DFT results

crystal; case; method; remark; result
interstitial H at the coincidence interface of B20 CoSi(001) with bcc Ta(110); most stable site, one solute atom per 1.15 nm², matched at 6:15 surface cells, rotated by 1°, Ta strained by 2.7% and -3.2%; r2SCAN; "an idealized interface, with no sites tried inside the Ta; the host has moments that may be an artifact; the interface was relaxed in a higher electronic state"; "minimum H-Ta distance from the solute 1.95 Å; H solute charge from Bader analysis -0.70 e; volume of the Voronoi polyhedron around the H solute 10.6 Å^3"
H at the coincidence interface of Ir(111) with Ta-terminated WC-type TaN(0001); most stable site, one solute atom per 1.02 nm², matched at 16:13 surface cells, rotated by 13.9°, TaN strained by 2.7% and 2.7%; r2SCAN; an idealized interface, with no sites tried inside the TaN; "minimum H-Ta distance from the solute 1.89 Å; minimum H-N distance from the solute 2.44 Å; H solute charge from Bader analysis -0.56 e; volume of the Voronoi polyhedron around the H solute 10.1 Å^3"
hydrogen segregated at the Ru(0001)∥Ta-terminated WC-type TaN(0001) coincidence interface; site of lowest segregation energy, one solute atom per 1.01 nm², near-coincidence match of 16:13 surface cells, in-plane rotation 13.9°, misfit accommodated by straining TaN 2.2% and 2.2%; r2SCAN; an idealized interface, with no sites tried inside the TaN; "minimum H-Ta distance from the solute 1.89 Å; minimum H-N distance from the solute 2.54 Å; minimum H-Ru distance from the solute 2.56 Å; H solute charge from Bader analysis -0.59 e; volume of the Voronoi polyhedron around the H solute 10.0 Å^3"
interstitial H at the coincidence interface of B20 CoSi(001) with Ta-terminated WC-type TaN(0001); site of lowest segregation energy, one solute atom per 1.54 nm², near-coincidence match of 8:21 surface cells, in-plane rotation 0°, misfit accommodated by straining TaN -0.5% and -1.5%; r2SCAN; "an idealized interface, with no sites tried inside the TaN; the host has moments that may be an artifact; the interface was relaxed in a higher electronic state"; "minimum H-Ta distance from the solute 1.86 Å; minimum H-Si distance from the solute 2.22 Å; H solute charge from Bader analysis -0.61 e; volume of the Voronoi polyhedron around the H solute 9.5 Å^3"